1. hexagonal AlTi2N in P63/mmc, #194, B trapped at a vacancy of N: PBEsol on rescaled r²SCAN geometries (remark: not checked against measurements) base-10 logarithm of the number of vacancies per host atom needed to bind half of the boron atoms at 100 °C -39.3, base-10 logarithm of the number of vacancies per host atom needed to bind half of the boron atoms at 400 °C -21.8, base-10 logarithm of the number of vacancies per host atom needed to bind half of the boron atoms at 800 °C -13.6
2. hexagonal vanadium disilicide in P6222, #180, B trapped at a vacancy of V: DFT-r2SCAN (remark: not checked against measurements) base-10 logarithm of the number of vacancies per host atom needed to bind half of the boron atoms at 100 °C -7.2, base-10 logarithm of the number of vacancies per host atom needed to bind half of the boron atoms at 400 °C -4.5, base-10 logarithm of the number of vacancies per host atom needed to bind half of the boron atoms at 800 °C -3.2